DFT results

| compound | space group | case | method | result |
|---|---|---|---|---|
| Ba2AlNbO6 | Fm-3m | - | r2SCAN | computed band gap 3.48 eV |
| chromium aluminum boride (Cr8Al3B) | P422 | on the lattice of W8Al3B | BLYP | density of states within about 0.4 eV of the Fermi energy 0.908 states/eV per atom |